hexagonal CeSeH [P63/mmc]
functional: LDA
DOS within ~0.2 eV of E_F: 2.318 states/eV per atom
spin polarization around the Fermi energy: 85.87 %
largest on-site spin moment: 0.856 Bohr magnetons

TiZn2Ga [P4/mmm], on the lattice of VZn2Ga
functional: PBEsol
basal-plane ρλ: 12.64 10⁻¹⁶ Ω m²
ρ × λ parallel to the c axis: 17.01 10⁻¹⁶ Ω m²

orthorhombic ordered Si0.5Ge0.5Cl2 [Pmn21], (100) plane strained biaxially by +3%, remaining dimensions unchanged
functional: r2SCAN
calculated E_g (direct): 2.283 eV

monoclinic NaAuSrSe2 [P2/c]
functional: PBEsol
reciprocal of the direction-averaged inverse hole effective mass: 0.627 m₀
isotropic shear modulus μ (Hill approximation): 13.92 GPa
isotropic Young's modulus in the Voigt–Reuss–Hill (VRH) scheme: 36.78 GPa
ν_H: 0.321
longitudinal wave speed c_L in a polycrystal: 3.020 km s⁻¹

tetragonal TiZn2Si [P4/mmm]
functional: r2SCAN+D3(BJ)-ATM
E_form: -0.35 eV atom⁻¹

orthorhombic ordered Sn0.125Ge0.625Si0.25 [Cmm2], (001) plane strained biaxially by +4.5%, remaining dimensions unchanged
functional: GFN1-xTB (tight binding)
remark: without LO-TO splitting
highest optical phonon frequency at Γ: 290 cm⁻¹

CaHN [Pnma], on the lattice of SrHN
functional: HSE06
calculated energy gap: 2.92 eV

tetragonal CaBeZn2O4 [I-42m]
functional: r2SCAN
remark: doubtful: it relaxed to a cell whose proportions differ from the given one's by over 8%
lowest ω_opt(Γ) (< 0 if imaginary): 148.6 cm⁻¹

orthorhombic Fe6AlGaGe4 [Immm]
functional: r2SCAN
mean separation ⟨d⟩ between aluminum and its 6 closest neighbors: 2.499 Å

monoclinic ordered GaP0.6As0.4 [Cm], under 2 GPa
functional: PBEsol
total (electronic + ionic) dielectric constant: 13.3

trigonal SrPbHg2O2S2 [P3m1]
functional: LDA
remark: doubtful: it includes the strain energy of another functional's geometry
E_form: -1.14 eV atom⁻¹

orthorhombic LaAgCuZn3 [Amm2]
functional: rev-vdW-DF2
DOS within ~0.4 eV of E_F: 0.468 states/eV per atom

tetragonal PtAg8 [I4/mmm]
functional: MACE-MPA-0 (machine-learned potential)
remark: without LO-TO splitting
highest optical phonon frequency at Γ: 141 cm⁻¹

cubic RuAu3 [Pm-3m], in the RuPt3 lattice
functional: LDA
lowest ω_opt(Γ) (< 0 if imaginary): 123.0 cm⁻¹

Hg3ZnSe2Te2 [R3m]
functional: optPBE-vdW
lowest ω_opt(Γ) (< 0 if imaginary): 16.28 cm⁻¹

monoclinic PbCd2Se2S [Cm]
functional: rev-vdW-DF2
V/N: 31.4 Å3/atom